DFT results

CH₃CO(ads) on Mo(110)
functional: rev-vdW-DF2
remark: this method missed its lab check
formation energy (against CH4(g), H2O(g) and H2(g)): 0.56 eV